Computed values

* α-cristobalite SiO2(101) with 4.9 single silanols per nm², C atom (in C12H34HfN4; bonded to 3 H and C; one of 4 alike) of reacted Hf(NEtMe)4 (turned into C12H34HfN4 (with H2 from the slab, on O)), coverage 0.61 per nm²: r2SCAN+rVV10 (remark: other products may be lower) C–H bond length 1.09 Å, bonded C–C distance 1.53 Å, height h above the top non-H atom of the adsorbate-free slab 4.3 Å